DFT results

We ran N12 on In2Al2PSb3 [P-4m2, #115] and found that its transverse speed of sound in a polycrystal is 2.459 km/s and its elastic Debye temperature is 265.0 K.
We ran GGA-PBEsol on ZnInF6 [R-3] (+2.4% uniaxial strain along [0001]) and found that its density of states within about 0.2 eV of the Fermi level is 1.093 states/eV per atom, its energy relative to the unstrained cell is 1.375 meV/atom and its uniaxial stress, positive in tension is 0.939 GPa.